First-principles data

[GGA-PBE] InVNAs (P3m1): density of states within about 0.2 eV of the Fermi level = 0.508 states/eV per atom, spin polarisation near the Fermi level = 30.11 %
[PET-OMAD-S (machine-learned potential)] ordered AlP0.5As0.25Sb0.25 (P-42m): shear modulus (Hill average) = 35.75 GPa, Young's modulus (Hill average) = 91.53 GPa, elastic constant C11 = 102.4 GPa, elastic constant C12 = 54.21 GPa, elastic constant C13 = 52.73 GPa, elastic constant C33 = 100.5 GPa
[r2SCAN+D3(BJ)] HfS2 (P-3m1), in the unit cell of HfSe2: hole mass (harmonic mean over directions) = 0.983 m_e
[GGA-PBE] ordered Sn0.5Ge0.5S2, two-dimensional structure, +2% in-plane uniaxial strain perpendicular to the shortest lattice vector, other dimensions fixed: electron affinity = 5.7 eV
[PET-OMAD-S+D3(BJ) (machine-learned potential)] CuAlSi2N4 (I-4): lowest optical phonon at the zone centre (negative if imaginary) = 153.2 cm⁻¹
[GGA-PBEsol] CdZrO3 (Pm-3m): volume = 14 Å³ per atom
[r²SCAN] InAlN2 (P3m1): hole mass (harmonic mean over directions) = 0.546 m_e
[r2SCAN+rVV10] L12 FeNi3 (remark: doubtful: it includes the strain energy of another functional's geometry): formation energy = -0.1 eV per atom
[GGA-PBE] ZrNb2N3 (Immm), in the unit cell of TaNb2N3: mean distance to the nearest neighbour = 2.187 Å, mean distance from the Zr site to its 6 nearest neighbours = 2.205 Å
[Tersoff (force field)] ordered Si0.5Ge0.5 (Cm), +2.25% [001]/[010] shear strain: energy relative to the unstrained cell = 1.400 meV/atom, shear stress = 0.935 GPa
[PET-MAD-S 1.6+D3(BJ) (machine-learned potential)] ZrSe2, two-dimensional structure, uniaxial strain of +1.5% in the sheet plane, transverse to the shortest primitive vector: lowest optical phonon at the zone centre (negative if imaginary) = 113.0 cm⁻¹
[DFT-LDA] Ti2Pt3S2Se8 (P-3m1) (remark: doubtful: it includes the strain energy of another functional's geometry): formation energy = -0.7 eV per atom